{"compound": "4H-SiC", "system": "Cl–P defect pair (ClC–PSi), 4H polytype, charge +1, spin 1/2, on the hexagonal site of C and the hexagonal site of Si, about Cs symmetry, nucleus: C with 4 Si at 1.88 to 1.90 Å, 4.4 Å from the atom with the most spin", "method": "r2SCAN on HSE06 geometries", "spin density integrated over the atom's Voronoi cell [electrons]": 0.015}
{"compound": "baddeleyite-type HfO2", "system": "In–Ta defect pair (InHf–TaHf), charge -1, spin 1/2, about C1 symmetry, nucleus: Hf with 7 O at 2.05 to 2.25 Å, 3.43 Å from the atom with the most spin", "method": "DD-PBE0 on HSE06 geometries", "spin density integrated over the atom's Voronoi cell [electrons]": 0.008}